Calculated properties

Calculations on a lutetium dopant on a calcium site (LuCa) in CaTiF$_{6}$ (C2/m) (substitution level 1/4) with DFT-r2SCAN yield an energy of substitution of -0.30 eV. Calculations on a neutral Cu vacancy in NiCu2Al4 (I4/mmm) (28-atom cell, from the pure elements) with r²SCAN+rVV10 (remark: doubtful: it includes the strain energy of another functional's geometry) yield an E$_{form}$ of 0.55 eV. With DFT-PBEsol, we obtain for the (010) surface plane of In$_{2}$Ga$_{3}$AsSb$_{4}$ (Imm2) (4.4 Å thick) a CBM depth below vacuum of 4.23 eV. With DFT-r2SCAN, we obtain for the (010) surface plane of TiCoP (Pnma) (5.3 Å thick) a specific surface energy of 2.78 J/m2. With DFT-r2SCAN, we obtain for a bromine dopant on a tellurium site (BrTe) (site 3 of 4) in Mg$_{3}$Zn$_{5}$Se$_{4}$Te$_{4}$ (Pm) (substitution level 1/8) an energy of substitution of 0.85 eV. Calculations on InAl$_{2}$Ga$_{2}$BP$_{6}$ (Cm) with DFT-r2SCAN yield a harmonic mean of the directional hole effective masses of 0.284 m₀ and an alloy formation enthalpy from the Cm parent compounds InGa$_{4}$BP$_{6}$ and InAl$_{4}$BP$_{6}$ of -0.124 meV atom⁻¹. With TASK, we obtain for a neutral oxygen-site vacancy (VO) (next to 1 B and 1 P) in SrBPO$_{5}$ (P3$_{1}$21) (calculated in a cell of 24 atoms) a theoretical largest eigenvalue gap in the neighborhood of the Fermi level of 7.049 eV and a theoretical HOMO-LUMO energy gap ΔE$_{HL}$ of 7.049 eV. Calculations on HfZrS (Imm2) with SCAN+rVV10 (remark: doubtful: the average over energy may be far from the value at the Fermi level itself, and can even change the other way) yield a near-Fermi-level density of states (DOS, window half-width ≈ 0.4 eV) of 0.462 states/eV per atom. Calculations on a 2D form of Ge$_{9}$S$_{9}$AsSe$_{8}$ (pair in the close arrangement) with DFT-HSE06 (remark: doubtful: it includes the strain energy of another functional's geometry) yield a pair binding energy (negative = bound) of -2.428 eV. Calculations on a neutral zirconium-on-palladium antisite defect (ZrPd) (site 2 of 3) in Zr$_{3}$Pd$_{5}$ (P4/mmm) (calculated in a cell of 32 atoms) with DFT-r2SCAN yield a near-Fermi-level density of states (DOS, window half-width ≈ 0.4 eV) of 0.656 states/eV per atom. Calculations on an indium dopant on a molybdenum site (InMo) (next to 3 S and 3 Se) in W$_{2}$Mo$_{2}$S$_{5}$Se$_{3}$ (Cm) (substitution level 1/4) with optB88-vdW (remark: doubtful) yield a total spin moment per cell of 0.473 μ_B and a largest atomic spin magnetic moment of 0.197 μ_B. Calculations on the (10$\bar{1}$0) surface plane of HfZrSn (P$\bar{6}$2m) (13.3 Å thick) with TM (remark: doubtful: it includes the strain energy of another functional's geometry) yield a specific surface energy of 2.15 J/m2. With r²SCAN+rVV10, we obtain for a neutral interstitial copper atom (Cu$_\text{i}$) in Cs$_{3}$CoCl$_{5}$ (I4/mcm) (calculated in a cell of 36 atoms) a theoretical largest eigenvalue gap in the neighborhood of the Fermi level of 0.694 eV and a theoretical HOMO-LUMO energy gap ΔE$_{HL}$ of 0.040 eV. Calculations on a neutral platinum-site vacancy (VPt) (next to 3 Se and 3 Te) in Pt$_{3}$TeS$_{2}$Se$_{3}$ (P3m1) (36 atoms per supercell, pure elements as reference) with r²SCAN+D3(BJ) yield an E$_{form}$ of 2.60 eV. Calculations on the (010) surface plane of ZnTiO$_{3}$ (P$\bar{1}$) (9.7 Å thick) with DFT (LDA) yield a CBM depth below vacuum of 4.20 eV. Calculations on the (100) facet of RbLi2F3 (Immm, #71) (9.6 Å thick) with SevenNet-l3i5 (machine-learned potential) yield a specific surface energy of 0.37 J/m2. Calculations on an osmium dopant on an iron site (OsFe) in ScFeAl$_{5}$ (P4/mmm) (substitution level 1/4) with SCAN yield a near-Fermi-level density of states (DOS, window half-width ≈ 0.4 eV) of 0.395 states/eV per atom. With r²SCAN+rVV10, we obtain for the (110) surface of zinc-blende BP (F-43m) (19.2 Å film) (remark: doubtful: it includes the strain energy of another functional's geometry) a specific surface energy of 2.32 J/m2. With DFT-r2SCAN, we obtain for SrFeRuO$_{6}$ (P312) a magnetic moment of 0.67 μ_B/atom. With DFT-r2SCAN, we obtain for a boron dopant on a silicon site (BSi) in wadsleyite-type Zn$_{2}$SiO$_{4}$ (substitution level 1/4) a cell parameter a of 5.652 angstrom, a unit cell dimension b of 11.35 angstrom, a c lattice constant of 8.343 angstrom, an average bond length at the dopant site (4 nearest neighbors) of 1.522 angstrom and a relative change in mean atomic volume of -3.243 %. Calculations on Pt2SSe2Te (P21) with r²SCAN+rVV10 yield a formation energy of -0.31 eV per atom. With r²SCAN+D3(BJ), we obtain for an antimony dopant on a vanadium site (Sb$_\text{V}$) in MoVSe$_{2}$Te$_{2}$ (P$\bar{6}$m2) (substitution level 1/4) a near-Fermi-level density of states (DOS, window half-width ≈ 0.4 eV) of 0.337 states/eV per atom, a near-E$_{F}$ spin polarization of 9.46 %, a total spin moment per cell of 3.525 μ_B and a largest atomic spin magnetic moment of 1.389 μ_B. With DFT (LDA), we obtain for In$_{3}$Ga$_{2}$As$_{3}$PSb (Cm) (remark: doubtful: it includes the strain energy of another functional's geometry) an alloy formation enthalpy from the R3m parent compounds In$_{3}$Ga$_{2}$P$_{4}$Sb and In$_{3}$Ga$_{2}$As$_{4}$Sb of 7.829 meV atom⁻¹. Calculations on a cobalt dopant on a germanium site (CoGe) in CdGeP$_{2}$ chalcopyrite (substitution level 1/8) with DFT-PBEsol (remark: doubtful: the moment doesn't fit the electron count, so bands are partly filled on this k-mesh) yield a total spin moment per cell of 0.840 μ_B and a largest atomic spin magnetic moment of 0.423 μ_B.